Computed values

crystal, system, functional, remark, reaction energy (each species adsorbed separately) [eV]
reaction Al(C2H5)(hfac)* → Al(C2H5)* + hfac* on Al/Cu-terminated θ-CuAl2(101), hfac: hexafluoroacetylacetonate, rev-vdW-DF2, this method puts whole depositions too far uphill; the surface itself rearranges, 0.92